| Compound | Symmetry | Case | Theory | Remark | Result |
|---|---|---|---|---|---|
| ordered Mg0.125Zn0.875O | P3m1, trigonal | Fe replacing Zn (site 7 of 7), 1 in 21 | GGA-PBEsol | doubtful: the moment doesn't fit the electron count, so bands are partly filled on this k-mesh | net spin moment of the cell 4.25 μB; largest spin moment on one atom 3.314 μB |
| wurtzite magnesium telluride | - | Sb replacing Te, 1 in 18 | GGA-PBEsol | - | net spin moment of the cell 0.998 μB; largest spin moment on one atom 0.219 μB |
| silicon phosphide | - | neutral Si antisite on the P site (site 3 of 3) in a sheet, 36-atom cell | GGA-PBEsol | - | net spin moment of the cell 1 μB; largest spin moment on one atom 0.200 μB |
| magnesium orthosilicate | P-3m1, trigonal | F replacing O (site 1 of 2), 1 in 24 | r2SCAN+D4 | - | net spin moment of the cell 1 μB; largest spin moment on one atom 0.123 μB |
| Hf2ZrSe6 | P-3m1, trigonal | P replacing Se (site 1 of 3), 1 in 24 | PBE+D3(BJ) | doubtful | net spin moment of the cell 0.297 μB; largest spin moment on one atom 0.021 μB |
| α-silicon nitride | - | C replacing N (site 3 of 4), 1 in 16 | DFT-LDA | - | net spin moment of the cell 1 μB; largest spin moment on one atom 0.533 μB |
| ordered Mg0.75Zn0.25O | Pm-3m, cubic | neutral Zn monovacancy, 32-atom cell | GGA-PBE | doubtful | net spin moment of the cell 1.977 μB |
| ordered Sn1.5Ge1.5N4 | Pm, monoclinic | neutral Ge monovacancy (site 1 of 3), 28-atom cell | GGA-PBE | - | net spin moment of the cell 4.002 μB; largest spin moment on one atom 0.684 μB |
| CsCu2I3 | Cmcm | Se substituting for I (5-fold site), 1 in 12 | GGA-PBE | - | net spin moment of the cell 1 μB; largest spin moment on one atom 0.167 μB |
| GeSi2N4 | P21/m, monoclinic | neutral N monovacancy (site 2 of 4), 28-atom cell | DFT-LDA | doubtful | net spin moment of the cell 0.397 μB; largest spin moment on one atom 0.055 μB |
| InAlS3 | R-3, rhombohedral | Cd replacing In, 12.5% Cd | DFT-LDA | doubtful | net spin moment of the cell 0.000 μB; largest spin moment on one atom 0.000 μB |
| rutile TiO2 | P42/mnm | Bi substituting for Ti, 1 in 8 | GGA-PBE | doubtful | net spin moment of the cell 0.500 μB; largest spin moment on one atom 0.126 μB |
| lithium cyanamide | I4/mmm, tetragonal | Si replacing N, 1 in 18 | PW91 | - | net spin moment of the cell 1 μB; largest spin moment on one atom 0.205 μB |
| theta-Al2O3 | C2/m | neutral Al vacancy (6-fold site), 30-atom cell | PBE+D4 | - | net spin moment of the cell 3 μB; largest spin moment on one atom 0.432 μB |
| antifluorite Rb2S | Fm-3m | I substituting for S, 25% I | GGA-PBE | doubtful | net spin moment of the cell 0.481 μB; largest spin moment on one atom 0.013 μB |
| MgZnF4 | Cmmm | neutral Mg vacancy, 24-atom cell | GGA-PBE | - | net spin moment of the cell 2 μB; largest spin moment on one atom 0.164 μB |
| ZnFe2O4 | I41/amd | neutral O vacancy, 28-atom cell | PBE0 | doubtful: the moment doesn't fit the electron count, so bands are partly filled on this k-mesh | net spin moment of the cell 1 μB; largest spin moment on one atom 4.170 μB |
| InGa3Se3S | P3m1, trigonal | P replacing Se (site 1 of 3), 1 in 12 | r2SCAN+D4 | doubtful: the moment doesn't fit the electron count, so bands are partly filled on this k-mesh | net spin moment of the cell 0.556 μB; largest spin moment on one atom 0.085 μB |
| InGa2N3 | P3m1 | neutral In vacancy (site 1 of 2), 36-atom cell | GGA-PBE | doubtful: the moment doesn't fit the electron count, so bands are partly filled on this k-mesh | net spin moment of the cell 2.749 μB; largest spin moment on one atom 0.547 μB |
| copper vanadium selenide | P-43m, cubic | Cl replacing Se, 1 in 16 | GGA-PBEsol | - | net spin moment of the cell 1.002 μB; largest spin moment on one atom 0.892 μB |
| MoSSe | P-6m2 | neutral Mo vacancy (next to 6 S), 24-atom cell | PBE+D3(BJ) | doubtful: the moment doesn't fit the electron count, so bands are partly filled on this k-mesh | net spin moment of the cell 1.809 μB; largest spin moment on one atom 0.259 μB |
| ordered Ge1.5Si1.5N4 | Pm, monoclinic | neutral N monovacancy (site 2 of 8), 28-atom cell | GGA-PBEsol | doubtful | net spin moment of the cell 0.958 μB |
| Ti2MoSi6 | C222, orthorhombic | Fe replacing Mo, 1 in 4 | GGA-PBE | doubtful | net spin moment of the cell 0.112 μB; largest spin moment on one atom 0.101 μB |
| chalcopyrite lithium gallium telluride | - | Ge replacing Ga, 1 in 10 | DFT-LDA | - | net spin moment of the cell 0.968 μB; largest spin moment on one atom 0.124 μB |
| Al3P2As | P3m1, trigonal | Ge replacing As, 1 in 4 | GGA-PBEsol | doubtful: the moment doesn't fit the electron count, so bands are partly filled on this k-mesh | net spin moment of the cell 0.541 μB; largest spin moment on one atom 0.121 μB |
| ilmenite-type lithium metaarsenate | R-3, rhombohedral | Cl replacing O, 1 in 24 | mBJ | - | net spin moment of the cell 1 μB; largest spin moment on one atom 0.320 μB |
| gallium antimonide | - | Sn replacing Sb, 1 in 16 | DFT-LDA | doubtful | net spin moment of the cell 0.000 μB; largest spin moment on one atom 0.000 μB |
| manganese silicon nitride | Pna21, orthorhombic | Bi replacing Si, 1 in 8 | GGA-PBE | - | net spin moment of the cell 1 μB; largest spin moment on one atom 4.038 μB |
| silica | P1, triclinic | neutral Si monovacancy (site 3 of 4), 24-atom cell | DFT-LDA | - | net spin moment of the cell 2 μB; largest spin moment on one atom 0.679 μB |
| sodium orthostannate | P-1, triclinic | neutral Sn monovacancy, 36-atom cell | r²SCAN | - | net spin moment of the cell 4 μB; largest spin moment on one atom 0.907 μB |
| B2 TiZn | Pm-3m | neutral Ti-on-Zn antisite, 32-atom cell | GGA-PBEsol | doubtful: the moment doesn't fit the electron count, so bands are partly filled on this k-mesh | net spin moment of the cell 1.335 μB; largest spin moment on one atom 0.544 μB |
| zinc-blende aluminum nitride | - | C replacing N, 1 in 27 | AM05 | - | net spin moment of the cell 1 μB; largest spin moment on one atom 0.413 μB |